transition-state theory on rev-vdW-DF2//r²SCAN+rVV10 run on bare Ru(0001) surface, reaction [C4H11O3Si]H* + HfCp(NMe2)3 → [C4H11O3Si]Hf(C5H5)(NMe2)2* + HNMe2 (HfCp(NMe2)3 = (cyclopentadienyl)tris(dimethylamido)hafnium) at a full inhibitor layer of butyltrihydroxysilane (bound by Si(nBu)(OH)3 → SiC4H11O3* + ½ H2; 5.1 per nm²), supercell area 1.57 nm², p_gas = 10 Pa (remark: not checked against measurements; from a constrained structure, not a true saddle; the final products' energy is unknown; with estimated vibrations) finished: log10(r_net / s⁻¹) per site at 150 °C, competing reactions neglected = -49.5, log10(r_net / s⁻¹) per site at 250 °C, competing reactions neglected = -41.4, log10(r_net / s⁻¹) per site at 350 °C, competing reactions neglected = -35.8
r²SCAN+rVV10 run on amorphous HfO2 with 6.7×10¹⁴ OH/cm², reaction O-H* + HfCl4 → O-HfCl3* + HCl at a full inhibitor layer of FC6H4NH2 (bound by FC6H4NH2 + OH* → C6H5NF* + H2O; 3.3 per nm²), less one molecule per cell,, 1.19 nm² periodic slab model (remark: one patch of a glass that a learned potential made) finished: q_Bader of the reacting Hf atom at the transition state = 2.51 e, q_Bader of the reacting Cl atom at the transition state = -0.33 e
HSE06-D3(BJ)//r²SCAN+rVV10 run on α-cristobalite SiO2(101) with 4.9 single silanols per nm², reaction O-H* + MoCl5 → O-MoCl4* + HCl at a full inhibitor layer of (dimethylamino)trimethylsilane (bound by SiMe3(NMe2) + H* → SiC3H9* + C2H7N; 2.5 per nm²), less one molecule per cell,, 1.63 nm² cell (remark: not checked against measurements) finished: energy of the adsorbed products relative to the separated reactants = -0.61 eV, reaction energy to the fully separated products, referenced to the separated reactants = -0.66 eV
RPBE//r²SCAN+rVV10 run on TiN(111), with a full layer of NH in the places of the next N, (cyclopentadienyl)tris(dimethylamido)hafnium adsorbed, 0.93 nm² cell (remark: not checked against measurements) finished: molecular adsorption energy (negative if bound) = 0.69 eV
rev-vdW-DF2//r²SCAN+rVV10 run on bare Cu(111) surface, reaction Ru(C6H6)(chd) → C12H13Ru* + H* (by C-H scission; Ru(C6H6)(chd) = (benzene)(1,3-cyclohexadiene)ruthenium), 0.88 nm² periodic slab model (remark: not checked against measurements) finished: reaction energy to the adsorbed products relative to the separated reactants (annealed surface) = -0.47 eV
transition-state theory on rev-vdW-DF2//r²SCAN+rVV10 run on bare W(110) surface, reaction Hf(MeCp)2Me2 → Hf(MeCp)Me2* + MeCp* (Hf(MeCp)2Me2 = dimethylbis(methylcyclopentadienyl)hafnium) at a full inhibitor layer of butanethiol (bound by BuSH → C4H9S* + ½ H2; 6.1 per nm²), less one molecule per cell,, supercell area 1.48 nm², p_gas = 10 Pa (remark: not checked against measurements; from a constrained structure, not a true saddle; the final products' energy is unknown; the inhibitors move aside, over an unknown barrier; the reference layer relaxed to a lower form; with estimated vibrations) finished: log10(r_net / s⁻¹) per site at 150 °C, competing reactions neglected = -73.3, log10(r_net / s⁻¹) per site at 250 °C, competing reactions neglected = -59.9, log10(r_net / s⁻¹) per site at 350 °C, competing reactions neglected = -50.8